DFT results

Crystal; Space group; Case; measured; Functional; Remark; Result
In3Al2P3Sb2; Imm2; +1% uniaxial strain along [100], other dimensions held; -; PBEsol; -; mean electron effective mass 0.06 m_e
Li2Ba2AsBi; Ama2; -; -; vdW-DF-C09; doubtful: it includes the strain energy of another functional's geometry; formation energy -1.0 eV/atom
B8 BaO; -; -; -; MS0; -; median energy of the optical transitions 8.085 eV
B₄RuU; Cmmm, No. 65; +2% uniaxial deformation along [001]; -; LDA; -; density of states within about 0.4 eV of the Fermi level 0.995 states/eV per atom
rhombohedral perovskite KNbO₃; -; -3% isotropic strain within the (112̄0) plane; -; r2SCAN+D3(BJ); doubtful; hole mass (harmonic mean over directions) 1.483 m_e
ScCu4As2; P42/mnm; -; -; LAK; -; density of states within about 0.4 eV of the Fermi level 0.286 states/eV per atom
CoO₆Sr₂V; Fm3̄m, No. 225; -; -; PET-MAD-S 1.6 (machine-learned potential); -; lowest optical phonon at the zone centre (negative if imaginary) 84.92 cm⁻¹
BaMn₄P₄Y; P4/mmm, No. 123; 3 GPa; -; HSE06; -; computed band gap 0.0 eV
MnCo2Al; P4/mmm; -; -; PBEsol; doubtful: the average over energy may be far from the value at the Fermi level itself, and can even change the other way; density of states within about 0.4 eV of the Fermi level 0.608 states/eV per atom
Bi₄Ca₄CsK₂Rb; I4mm, No. 107; -; -; r2SCAN; -; hole mass (harmonic mean over directions) 2.276 m_e
Fe₂Ge₂LaTi; P3̄m1, No. 164; -; -; SevenNet-l3i5 (machine-learned potential); -; "shear modulus (Hill average) 37.68 GPa; Young's modulus (Hill average) 100.4 GPa; elastic constant C11 162.0 GPa; elastic constant C12 94.54 GPa; elastic constant C13 59.45 GPa; elastic constant C33 153.3 GPa"
BiFeNa₂O₄; P2/m, No. 10; keeping the Na₂TlFeO₄ lattice; -; PBEsol+DMFT; -; "largest lasting moment of a d shell in the paramagnet 4.760 μB; largest instantaneous moment of a d shell 4.782 μB"
AlCoNi; I4mm, No. 107; -; -; BEEF-vdW; -; volume 12 Å³/atom
GaIn₃P₃Sb; Cm, No. 8; -; -; PBEsol; -; bulk modulus 61 GPa
As₂MgSn₂; Cmc2₁, No. 36; +1% uniaxial deformation along [100]; -; PET-OMat-S+D3(BJ) (machine-learned potential); -; volume 24 Å³/atom
S₃Sb₂; -; free-standing 2D crystal, uniaxial strain εxx = -1.6%, x ∥ shortest lattice vector; -; r2SCAN; -; computed smallest direct gap 1.807 eV
CsSrBi; P4/nmm; at 3 GPa; -; HSE06; -; mean electron effective mass 0.19 m_e
B2 PbSe; -; -; PbSe (Fm-3m): formation enthalpy = -102.9 kJ/mol, or -0.5332 eV/atom (298 K); PET-MAD-S 1.6 (machine-learned potential); -; formation energy -0.4 eV/atom
Br₄CaRb₂; I4/mmm, No. 139; -; -; r2SCAN; -; computed smallest direct gap 4.935 eV
CdPbTe₂; Amm2, No. 38; -; -; HSE06; -; computed band gap 0.0 eV
Co₂CrGe; P4/mmm, No. 123; +1.6% isotropic strain within the (110) plane; -; OFR2; -; net magnetic moment 1.0 μB/atom
GeHfO₈Zr₂; I4/mmm, No. 139; -; -; GW (G0W0@r2SCAN); -; computed band gap 1.0 eV
Al₂CrIn; I4/mmm, No. 139; -; -; r2SCAN; -; volume 17 Å³/atom
Co₅Ir₂; R3̄m, No. 166; -; -; PBEsol; -; formation energy 0.1 eV/atom
As₂Be; C2/c, No. 15; 12 GPa; -; revTPSS; -; volume 17 Å³/atom
AlBaCa₂; Cmcm, No. 63; -; -; PBEsol; -; lowest optical phonon at the zone centre (negative if imaginary) 49.66 cm⁻¹
CoPt3; P4/nmm; on the lattice of CoMn3; -; HISS; -; computed band gap 0.0 eV
Ga6P3AsSb2; P3m1; -; -; PET-MAD-S 1.6 (machine-learned potential); -; "shear modulus (Hill average) 40.33 GPa; Young's modulus (Hill average) 100.0 GPa; elastic constant C11 121.3 GPa; elastic constant C12 36.80 GPa; elastic constant C13 30.32 GPa; elastic constant C33 140.3 GPa"
AgPd₃Sc₂; P4mm, No. 99; -; -; LDA; -; density of states within about 0.2 eV of the Fermi level 0.594 states/eV per atom
AuInMg₂S₄; I4̄2m, No. 121; +2% isotropic strain within the (001) plane; -; HSE06; -; mean electron effective mass 0.21 m_e
C₂H₆Hg₂O₆Se₂; C2/c, No. 15; 6 GPa; -; HSE06+D3; -; mean electron effective mass 0.47 m_e
AgLaSrZn; Pm, No. 6; ordering with Pm symmetry, 50% of pairs unlike; -; r2SCAN; -; "density of states within about 0.4 eV of the Fermi level 0.869 states/eV per atom; energy relative to the Amm2 order -3.842 meV/atom"